Calculated properties

Formula & System & Method & Remark & Initial-state Ga 2p core-level shift ΔE$_{B}$ with respect to the perfect crystal for the atom at 2.2 Å from the defect centre [eV] & Initial-state Ga 2p core-level shift ΔE$_{B}$ with respect to the perfect crystal for the atom at 2.4 Å from the defect centre [eV] & Initial-state Ga 2p core-level shift ΔE$_{B}$ with respect to the perfect crystal for the atom at 2.7 Å from the defect centre [eV] & Initial-state Ga 2p core-level shift ΔE$_{B}$ with respect to the perfect crystal for the atom at 2.9 Å from the defect centre [eV] & Initial-state Ga 2p BE shift vs. pristine bulk (one atom at 3.1 Å from the defect center, lower-valued of 2 distinct environments there) [eV] & Ga 2p BE shift vs. defect-free bulk in the initial-state approximation (single atom 3.1 Å from the defect centre, higher-valued of 2 environments at this distance) [eV] \\
\hline
monoclinic Ga$_{2}$O$_{3}$ & S-for-O substitution, charge state +2, at the O site coordinated by 3 Ga at 1.84–1.94 Å & r²SCAN & such values missed their lab check, which had only other elements & 1.17 & 0.92 & 1.11 & 1.08 & 0.68 & 1.05 \\